| Crystal | Symmetry | System | Functional | Remark | Result |
|---|---|---|---|---|---|
| anatase TiO2 | - | substitutional Ni impurity at the Ti site, charge +1, spin 1/2, about Cs symmetry, nucleus: Ni with 6 O at 1.84 to 1.88 Å, part of the defect, 1.84 Å from the atom with the most spin | hybrid DFT (HSE06) | transition-metal guests' couplings missed their lab check; a lower, rearranged state exists | principal ⁶¹Ni hyperfine value (smallest in size) 13.9 MHz; principal ⁶¹Ni hyperfine value (middle in size) 15.5 MHz; principal ⁶¹Ni hyperfine value (largest in size) 25.4 MHz; core-polarization part of the isotropic ⁶¹Ni hyperfine coupling -2.23 MHz |
| the gas-phase ligand exchange SiCl3CH2CH3 + Zn(C2H5)2 → SiCl2(CH2CH3)2 + Zn(C2H5)Cl | - | - | r2SCAN-D4//ωB97X-D3(BJ) | not checked against measurements | reaction enthalpy at 298 K -83.9 kJ/mol |
| surface-bound MoO2 on the (321) facet of molybdenum | - | slab cell with a surface area of 1.11 nm² | rev-vdW-DF2 | lies above a mixture of thinner and denser layers in rev-vdW-DF2 | work function (6.3 per nm²) 5.26 eV; mean Bader charge per adsorbate (6.3 per nm²) -1.11 e |
| W_Zn defect near the interface between amorphous HfO2 and the amorphous InGaZn4O7 beneath it | - | 2.7 Å deep in a-InGaZn4O7, measured from interface 1 | HISS | one site in one model; shallow levels aren't counted; includes a wider rearrangement of the stack | stable charge across the gap of amorphous InGaZn4O7 4 e |
| bare InAs(110) surface with no adsorbates | - | band of the In-O stretch of O bonded to In and Mo (mixed with the skeletal bend at Mo bonded to As, Cl and two O; skeletal bend at In bonded to three As and O; one mode per cell) at the reacting site after the step MoO2Cl2 → MoO2Cl* + Cl*, 1.6 nm² per periodic cell | r2SCAN+rVV10 | not checked against measurements; the product may have lower forms | infrared intensity (per cell, field normal to the surface) 1.5 km/mol |
| Y adatom on Rh(110) | - | - | DFT (PBEsol) | the same calculation in r2SCAN+rVV10 missed its lab check on metal adatoms | adsorption energy from the free atom (negative if bound) -7.206 eV |
| h-BN | No. 194 | complex of antisite N on the B sublattice and H in an interstitial position, at the measured lattice, charge 0, spin 1/2, about Cs symmetry, nucleus: B with 3 N at 1.43 to 1.44 Å, 2.44 Å from the atom with the most spin, mean of 2 alike | hybrid DFT (HSE06) | in a test radical the isotropic part was over 25% off the all-electron value | principal ¹¹B hyperfine value (smallest in size) 9.08 MHz; principal ¹¹B hyperfine value (middle in size) 10.2 MHz; principal ¹¹B hyperfine value (largest in size) 17.8 MHz; core-polarization part of the isotropic ¹¹B hyperfine coupling -1.54 MHz |
| a-SiO2 surface at a coverage of 4.1 OH/nm² | - | band of the bend of OH bonded to Si (the higher in wavenumber of 2 such; one mode per cell) at the reacting site after the step O-H* + Si(nPr)(OMe)3 → O-Si(OMe)3* + C3H8, 1.5 nm² per periodic cell | rev-vdW-DF2 | such values missed their lab check in r2SCAN+rVV10; one small patch, and a learned potential made the glass; the product may have lower forms | harmonic wavenumber 1200 cm-1 |
| Si-terminated IrSi(011) with subsurface interstitial F | - | b<a<c axes, F at 1.3 atoms per nm², lowest-energy site in the 0–2.15 Å depth range | RPBE on rescaled rev-vdW-DF2 geometries | the same calculation in rev-vdW-DF2 missed its lab check on pure metals; a host atom moved far off its site | absorption energy (F taken from gaseous HF minus ½ H2, negative if exothermic) 2.80 eV; energy relative to F on the surface 4.26 eV |
| a-In–Ga–Zn–O with cation ratio In:Ga:Zn = 2:3:1 | - | Ga atom (bonded to 4 O; 3.60 Å from the defect) at an O vacancy (charge 0; the missing O was bonded to 3 In; nearest metals In at 1.4 Å, In at 2.1 Å, In at 2.2 Å, Ga at 3.1 Å and Zn at 3.3 Å) | DFT (r2SCAN) | not checked against measurements; a learned potential made the glass; with the core hole its sign may differ | initial-state Ga 1s binding-energy shift (relative to its element's mean in the defect-free film) -0.02 eV; initial-state Ga 1s binding-energy shift (relative to the same atom without the defect) 0.03 eV |
| reaction RuO(cymene)* → Ru(cymene)* + O* on Ru(10-15) precovered with 8.9 O per nm² | - | 1.69 nm² cell, cymene: p-cymene | r2SCAN+rVV10//rev-vdW-DF2 | the same calculation in rev-vdW-DF2 missed its lab check on clean surfaces' barriers; the layer rearranges into a higher form than its reference, and a lower one may exist; the layer has a lower arrangement that the search missed; the search may have missed a lower arrangement of the layer | activation barrier from the adsorbed reactant 0.47 eV |
| aqueous cleavage of the Si-O bond of Si(OH)3-OB(OH)3⁻ (a cluster model of borosilicate glass) by HF2⁻ with NH4⁺ | - | 3 additional explicit water molecules, 1 M preassociated etchant, associative pathway | ωB97M-V/C-PCM//B3LYP-D4 | this method missed its lab check | Gibbs energy of the reactant complex relative to the separated reactants (25 °C) -7.7 kJ/mol; Gibbs energy of the first transition state relative to the separated reactants (Si-F forms, 25 °C) 34.3 kJ/mol; Gibbs energy of the first intermediate relative to the separated reactants (adduct, 25 °C) 20.2 kJ/mol; Gibbs energy of the second transition state relative to the separated reactants (H transfer, 25 °C) 33.6 kJ/mol; Gibbs energy of the second intermediate relative to the separated reactants (adduct, 25 °C) 8.0 kJ/mol; Gibbs energy of the product complex relative to the separated reactants (25 °C) -11.7 kJ/mol |
| adsorbate-free Si(111) (2×2) surface with adatoms and rest atoms | - | Zr atom (in Cl3Zr; bonded to 3 Cl, and to 2 Si of the surface) of reacted ZrCl4 (split into Cl3Zr (on Si) and Cl (on Si)), at a coverage of 0.65/nm² | PBEsol ΔSCF on r2SCAN+rVV10 geometries | not checked against measurements; the real surface's full reconstruction is left out; other products may be lower; less sure, as electrons probably drifted into a level that the hole pulls down; less sure for a transition metal in a compound | core-level Zr 3d5/2 binding-energy shift (relative to Zr bonded to 4 Cl in gaseous ZrCl4) -3.51 eV |
| HfSiO4 | No. 141 | complex of a substitutional Ti impurity at the Hf site and a vacant O site, charge +2, atom: O with 2 Si at 1.65 to 1.76 Å and 1 Hf at 2.29 Å, 4.2 Å from the defect | PBEsol ΔSCF on r2SCAN geometries | such values missed their lab check | core-level O 1s binding-energy shift (relative to the perfect crystal) 1.63 eV |
| amorphous HfO2 with 6.7 F per nm² | - | surface Hf atom (bonded to 3 O and 3 F, and to S of the adsorbate; 2.7 Å below the adsorbate-free surface's top heavy atom) beside intact adsorbed H2S, coverage 0.84 per nm² | PBEsol ΔSCF on r2SCAN+rVV10 geometries | its lab check passed, but had no case like this; one small patch, and a learned potential made the glass; the surface is metastable, as it has a lower form; its calibration, in a metal, may not carry over; less sure for a transition metal in a compound | core-level Hf 4f7/2 binding energy (from the vacuum level of the adsorbate-free surface, calibrated to one measured line) 22.20 eV |
| β-Ga2O3 (C2/m) with Pb on 1.67% of the Ga sites (6.3×10²⁰ cm⁻³) | - | periodic array of neutral dopants, site beside 6 O, at the undoped r2SCAN lattice, site symmetry m, no spin-orbit coupling | LAK on r2SCAN geometries | not checked against measurements; another form is close in energy, and other methods may prefer it | calculated mean energy of the minority-spin impurity band in the gap (above the valence band edge) 2.98 eV; calculated bottom of the minority-spin impurity band in the gap (above the valence band edge) 2.76 eV; calculated top of the minority-spin impurity band in the gap (above the valence band edge) 3.03 eV; filling of the minority-spin impurity band in the gap 0.0 %; share on Pb of the minority-spin impurity band in the gap 36 %; share on Pb's neighbors of the minority-spin impurity band in the gap 45 % |
| Sc in place of one Al atom in the top plane of the Al-terminated NiAl(100) surface | - | - | r2SCAN+rVV10 on rescaled rev-vdW-DF2 geometries | the same calculation in rev-vdW-DF2 missed its lab check on pure metals | segregation energy (from the like site 5.7 Å deep, negative if this site is favored) -1.59 eV |
| a-In–Ga–Zn–O with cation ratio In:Ga:Zn = 5:1:6 | - | Ga atom (bonded to 4 O; 2.62 Å from the defect) at interstitial H (charge -1; as a hydroxyl; nearest metals Zn at 2.5 Å, Zn at 2.6 Å, Ga at 2.6 Å, Zn at 2.7 Å and Zn at 3.0 Å) | LAK on r2SCAN geometries | such values missed their lab check; a learned potential made the glass; it may ionize in a larger cell; metals trap two of the electrons, and in HSE06 such forms are almost never as stable as charge +1; includes a lasting rearrangement of the glass | quadrupole coupling C_Q of ⁷¹Ga 20.9 MHz |
| β-phase Si3N4 (0001) surface with areal densities of 6.0 NH2/nm² and 6.0 NH/nm² | - | band of the rock of NH2 bonded to Si (one mode per cell) at the reacting site after the step N-H* + SiMe3Cl → N-SiMe3* + HCl, 1.5 nm² per periodic cell | rev-vdW-DF2 | not checked against measurements; the product may have lower forms | infrared intensity (per cell, field normal to the surface) 3.9 km/mol |
| first-formed intermediate in the aqueous reaction of HF2⁻ with the SiGe model cluster SiH2(GeH3)-GeH3 that breaks the silicon–germanium bond | - | 2 further explicit waters, etchant at 1 mol/L, associative path; at this point: adduct | B3LYP-D4/C-PCM | - | Si-Ge distance (bond to the leaving group) 2.543 Å; Si-F distance (new bond) 1.849 Å; angle between the new bond and the bond to the leaving group 177 degrees |
| gaseous Mg(NH2)2 | - | name: diamidomagnesium | binary-encounter-Bethe (BEB) theory on G0W0 levels//ωB97X-D3(BJ) | this method missed its lab check | peak total electron-impact ionization cross section 8.98 Å² |
| 2H-WSe2 | - | substitutional Cl impurity at the Se site, net magnetization 0 μB (q = +1), 1 μB (q = 0) | HISS | such values missed their lab check | emission width at 0 K (hole capture at charge 0) 0.22 eV |
| 3C-SiC (F-43m) with Mg on 3.12% of the Si sites (1.5×10²¹ cm⁻³) | - | periodic array of neutral dopants, at the undoped r2SCAN lattice, no spin-orbit coupling | DFT (r2SCAN) | not checked against measurements; its carriers are neither clearly free nor bound | magnetic moment per dopant 2 μB; magnetic moment on Mg 0.05 μB; magnetic moment on Mg's neighbors 0.69 μB |
| the reaction SiICH2CHCH2* → CH2CHCH2* + SiI* on Co/Si-terminated CoSi2(110) | - | - | RPBE//rev-vdW-DF2 | not checked against measurements; the surface itself rearranges | reaction energy (each species adsorbed separately) -0.15 eV |
| alpha-Al2O3 | - | complex of a substitutional Hf impurity at the Al site and a vacant Al site, charge -1, spin 1/2, about C1 symmetry, nucleus: Al with 6 O at 1.85 to 1.94 Å, 1.89 Å from the atom with the most spin | hybrid DFT (HSE06) | - | quadrupole coupling eQVzz/h of ²⁷Al -3.66 MHz; field-gradient asymmetry η 0.60; net spin on the atom (in its Voronoi cell) -0.005 electrons; net s spin on the atom (in its PAW sphere) -0.002 electrons; net p spin on the atom (in its PAW sphere) -0.004 electrons; net d spin on the atom (in its PAW sphere) -0.001 electrons |
| first transition state for hydrolysis of the Si-O bond of the SiO2 cluster model SiF3-OSi(OH)3 in aqueous solution | - | 6 further explicit waters, in pure water, associative path; at this point: Si-O forms | B3LYP-D4/C-PCM | - | Si-O distance (bond to the leaving group) 1.589 Å; magnitude of the imaginary frequency 130 cm-1; Si-O distance (forming bond) 2.274 Å; angle between the forming bond and the bond to the leaving group 83 degrees |
| CdTe | - | substitutional Zr impurity at the Cd site, net magnetization 0 μB (q = +2), 1 μB (q = +1) | DD-r2SCAN | such values missed their lab check | emission width at 0 K (electron capture at charge +2) 0.15 eV; emission width at 0 K (hole capture at charge +1) 0.14 eV |
| monoclinic (P21/c) ZrO2 with Ba on 6.25% of the cation sites and Ta on 12.5% of the cation sites | - | stress-free, one quasi-random Zr26Ta4Ba2O64 cell | DFT (r2SCAN) | not checked against measurements | mean optical permittivity 4.90 |
| the Σ3 (22-1)/(001)[1-10] asymmetric tilt grain boundary in rock-salt HfN | - | - | PBEsol + Landauer transport | the same calculation in r2SCAN missed its lab check on pure metals' clean boundaries; a lower structure may exist | specific resistance 1.91 fΩ m²; mean electron reflection probability (incident from the (22-1) grain) 69.7 %; mean electron reflection probability (incident from the (001) grain) 66.5 %; Landauer conductance per area 0.3566 ×10¹⁵ S/m² |
| amorphous oxide of Ga and Zn in the atomic ratio 2:1 | - | O atom (neighbours Ga at 1.82 Å (which has 5 O), Ga at 1.82 Å (4 O), Zn at 1.98 Å (4 O); 2.67 Å from the defect) at interstitial H (charge -1; as H on metal; nearest metals Ga at 1.5 Å, Zn at 2.4 Å, Ga at 2.5 Å, Ga at 2.9 Å and Ga at 3.3 Å) | HSE06 ΔSCF on r2SCAN geometries | not checked against measurements; a learned potential made the glass; usually not the lowest form at this charge; without the cell's charged background, about 0.2 eV higher per unit of positive charge | core-level O 1s binding-energy shift (relative to its element's mean in the defect-free film) -0.20 eV |
| hydroxylated (001) face of monoclinic-phase ZrO2 bearing 7.5 bridging OH groups per square nanometer | - | surface O atom (bonded to 2 Zr, and to Hf of the adsorbate; 0.2 Å below the adsorbate-free surface's top heavy atom) beside the adsorbed product of the step O-H* + O-Hf(NEtMe)3* → (O)2Hf(NEtMe)2* + HNEtMe (earlier: Hf(NEtMe)4 binds at O-H and loses NEtMe as HNEtMe), at a coverage of 0.93/nm² | r2SCAN on r2SCAN+rVV10 geometries | the product may have lower forms | Bader charge of O (ground state) -1.30 e; Bader charge of O (with the core hole, counting its charge) -0.80 e |
| reaction cyclo[C(CH)CHCHCHCH]* → cyclo[C(C)CHCHCHCH]* + H* on Si-terminated HfSi(210) (axes b < c < a) | - | - | r2SCAN+rVV10//rev-vdW-DF2 | the same calculation in rev-vdW-DF2 missed its lab check | activation barrier from the adsorbed reactant 0.87 eV |